Computed values

When Na2CN2 (space group C2/m) is calculated with r2SCAN meta-GGA, the frequency of the most intense Raman mode is 142 cm⁻¹, the area percentage of the strongest Raman peak is 30, the differential Raman cross section per unit volume of the strongest line is 100 ×10⁻⁹ per cm per sr, the Raman efficiency (total) is 340 ×10⁻⁹ per cm per sr and the directionally averaged high-frequency permittivity is 2.64.

We ran r2SCAN meta-GGA on Ag2GaAlS4 (space group I-4) and found that its frequency of the most intense Raman mode is 291 cm⁻¹, its area percentage of the strongest Raman peak is 52, its differential Raman cross section per unit volume of the strongest line is 1200 ×10⁻⁹ per cm per sr, its Raman efficiency (total) is 2300 ×10⁻⁹ per cm per sr and its directionally averaged high-frequency permittivity is 5.72.

When BaSrTeSe (space group R3m) is calculated with r2SCAN+rVV10 and r2SCAN, the frequency of the most intense Raman mode is 144 cm⁻¹, the area percentage of the strongest Raman peak is 47, the differential Raman cross section per unit volume of the strongest line is 52 ×10⁻⁹ per cm per sr, the Raman efficiency (total) is 110 ×10⁻⁹ per cm per sr and the directionally averaged high-frequency permittivity is 5.15.

We ran r2SCAN meta-GGA on BaSr2MgSi2O8 (space group P-3m1) and found that its frequency of the most intense Raman mode is 884 cm⁻¹, its area percentage of the strongest Raman peak is 54, its differential Raman cross section per unit volume of the strongest line is 37 ×10⁻⁹ per cm per sr, its Raman efficiency (total) is 69 ×10⁻⁹ per cm per sr and its directionally averaged high-frequency permittivity is 3.14.

We ran r2SCAN meta-GGA on Li4(BH4)(NH2)3 (space group I213) and found that its frequency of the most intense Raman mode is 3416 cm⁻¹, its area percentage of the strongest Raman peak is 25, its differential Raman cross section per unit volume of the strongest line is 130 ×10⁻⁹ per cm per sr, its Raman efficiency (total) is 520 ×10⁻⁹ per cm per sr and its directionally averaged high-frequency permittivity is 2.54.

When Ag3GeF7 (space group Cm) is calculated with r2SCAN meta-GGA, the frequency of the most intense Raman mode is 90 cm⁻¹, the area percentage of the strongest Raman peak is 19, the differential Raman cross section per unit volume of the strongest line is 63 ×10⁻⁹ per cm per sr, the Raman efficiency (total) is 330 ×10⁻⁹ per cm per sr and the directionally averaged high-frequency permittivity is 2.90.

We ran r2SCAN+rVV10 and r2SCAN on Y2Se3 (yttrium(III) selenide) (space group Fddd) and found that its frequency of the most intense Raman mode is 159 cm⁻¹, its area percentage of the strongest Raman peak is 27, its differential Raman cross section per unit volume of the strongest line is 420 ×10⁻⁹ per cm per sr, its Raman efficiency (total) is 1500 ×10⁻⁹ per cm per sr and its directionally averaged high-frequency permittivity is 6.32.

We ran r2SCAN meta-GGA on β-lithium phosphate (space group Pmn2_1) and found that its frequency of the most intense Raman mode is 933 cm⁻¹, its area percentage of the strongest Raman peak is 64, its differential Raman cross section per unit volume of the strongest line is 46 ×10⁻⁹ per cm per sr, its Raman efficiency (total) is 73 ×10⁻⁹ per cm per sr and its directionally averaged high-frequency permittivity is 2.44.

When anti-K2NiF4-type Sr4P2O is calculated with r2SCAN+rVV10 and r2SCAN, the frequency of the most intense Raman mode is 86 cm⁻¹, the area percentage of the strongest Raman peak is 43, the differential Raman cross section per unit volume of the strongest line is 190 ×10⁻⁹ per cm per sr, the Raman efficiency (total) is 450 ×10⁻⁹ per cm per sr and the directionally averaged high-frequency permittivity is 6.33.

We ran r2SCAN meta-GGA on Ba3In2O6 (space group I4/mmm) and found that its frequency of the most intense Raman mode is 559 cm⁻¹, its area percentage of the strongest Raman peak is 45, its differential Raman cross section per unit volume of the strongest line is 210 ×10⁻⁹ per cm per sr, its Raman efficiency (total) is 470 ×10⁻⁹ per cm per sr and its directionally averaged high-frequency permittivity is 4.25.

We ran r2SCAN meta-GGA on NbAs (niobium arsenide) (space group P-6m2) and found that its frequency of the most intense Raman mode is 265 cm⁻¹.

When Mg2ScNbO6 (space group R3) is calculated with r2SCAN meta-GGA, the frequency of the most intense Raman mode is 241 cm⁻¹, the area percentage of the strongest Raman peak is 19, the differential Raman cross section per unit volume of the strongest line is 150 ×10⁻⁹ per cm per sr, the Raman efficiency (total) is 810 ×10⁻⁹ per cm per sr and the directionally averaged high-frequency permittivity is 4.20.

When Sr2Ca2BiSbO (space group I4mm) is calculated with r2SCAN+rVV10 and r2SCAN, the frequency of the most intense Raman mode is 121 cm⁻¹, the area percentage of the strongest Raman peak is 30, the differential Raman cross section per unit volume of the strongest line is 310 ×10⁻⁹ per cm per sr, the Raman efficiency (total) is 1000 ×10⁻⁹ per cm per sr and the directionally averaged high-frequency permittivity is 7.82.

We ran r2SCAN meta-GGA on Al2SnO(BO3)2 (space group R32) and found that its frequency of the most intense Raman mode is 214 cm⁻¹, its area percentage of the strongest Raman peak is 19, its differential Raman cross section per unit volume of the strongest line is 8.5 ×10⁻⁹ per cm per sr, its Raman efficiency (total) is 46 ×10⁻⁹ per cm per sr and its directionally averaged high-frequency permittivity is 2.89.

We ran r2SCAN meta-GGA on GeSiO4 (space group I-4) and found that its frequency of the most intense Raman mode is 395 cm⁻¹, its area percentage of the strongest Raman peak is 75, its differential Raman cross section per unit volume of the strongest line is 140 ×10⁻⁹ per cm per sr, its Raman efficiency (total) is 180 ×10⁻⁹ per cm per sr and its directionally averaged high-frequency permittivity is 2.37.

When Ba3In4O9 (space group R32) is calculated with r2SCAN meta-GGA, the frequency of the most intense Raman mode is 436 cm⁻¹, the area percentage of the strongest Raman peak is 41, the differential Raman cross section per unit volume of the strongest line is 89 ×10⁻⁹ per cm per sr, the Raman efficiency (total) is 210 ×10⁻⁹ per cm per sr and the directionally averaged high-frequency permittivity is 4.31.

We ran r2SCAN meta-GGA on Na5Y4Si4O16F (space group I-4) and found that its frequency of the most intense Raman mode is 856 cm⁻¹, its area percentage of the strongest Raman peak is 25, its differential Raman cross section per unit volume of the strongest line is 28 ×10⁻⁹ per cm per sr, its Raman efficiency (total) is 110 ×10⁻⁹ per cm per sr and its directionally averaged high-frequency permittivity is 2.96.

When rhombohedral zinc chloroborate boracite is calculated with r2SCAN meta-GGA, the frequency of the most intense Raman mode is 171 cm⁻¹, the area percentage of the strongest Raman peak is 25, the differential Raman cross section per unit volume of the strongest line is 17 ×10⁻⁹ per cm per sr, the Raman efficiency (total) is 68 ×10⁻⁹ per cm per sr and the directionally averaged high-frequency permittivity is 3.09.

When CdZnS2 (space group Pmc2_1) is calculated with r2SCAN meta-GGA, the frequency of the most intense Raman mode is 295 cm⁻¹, the area percentage of the strongest Raman peak is 28, the differential Raman cross section per unit volume of the strongest line is 64 ×10⁻⁹ per cm per sr, the Raman efficiency (total) is 230 ×10⁻⁹ per cm per sr and the directionally averaged high-frequency permittivity is 5.42.

When WMo2S6 (space group P-6m2) is calculated with r2SCAN+rVV10 and r2SCAN, the frequency of the most intense Raman mode is 385 cm⁻¹, the area percentage of the strongest Raman peak is 41, the differential Raman cross section per unit volume of the strongest line is 1300 ×10⁻⁹ per cm per sr, the Raman efficiency (total) is 3300 ×10⁻⁹ per cm per sr and the directionally averaged high-frequency permittivity is 10.82.

We ran r2SCAN meta-GGA on Cu2ZrIn (space group Fm-3m) and found that its frequency of the most intense Raman mode is 132 cm⁻¹.

When Ba2ZnMoN4 (space group Pmmn) is calculated with r2SCAN meta-GGA, the frequency of the most intense Raman mode is 900 cm⁻¹, the area percentage of the strongest Raman peak is 24, the differential Raman cross section per unit volume of the strongest line is 660 ×10⁻⁹ per cm per sr, the Raman efficiency (total) is 2800 ×10⁻⁹ per cm per sr and the directionally averaged high-frequency permittivity is 5.98.

We ran r2SCAN meta-GGA on YCd4O(BO3)3 (space group Cm) and found that its frequency of the most intense Raman mode is 208 cm⁻¹, its area percentage of the strongest Raman peak is 8, its differential Raman cross section per unit volume of the strongest line is 12 ×10⁻⁹ per cm per sr, its Raman efficiency (total) is 150 ×10⁻⁹ per cm per sr and its directionally averaged high-frequency permittivity is 3.57.

We ran r2SCAN meta-GGA on Zr3O3N2 (space group Cm) and found that its frequency of the most intense Raman mode is 641 cm⁻¹, its area percentage of the strongest Raman peak is 14, its differential Raman cross section per unit volume of the strongest line is 290 ×10⁻⁹ per cm per sr, its Raman efficiency (total) is 2000 ×10⁻⁹ per cm per sr and its directionally averaged high-frequency permittivity is 5.42.